According to DFT-PBEsol, the (110) facet of RuAl2 (I4/mmm, no. 139) (film thickness 8.8 Å) has an average distance from each atom to its closest neighbor of 2.544 Å, a separation of the film's two opposite outermost atomic planes of 6.700 Å and a closest atom–atom distance of 2.505 Å.
At the DFT-PBEsol level, the (010) surface of KAgO2 (P21/c) (7.4 Å film) shows an average distance from each atom to its closest neighbor of 2.116 Å, a separation of the film's two opposite outermost atomic planes of 6.631 Å and a closest atom–atom distance of 1.909 Å.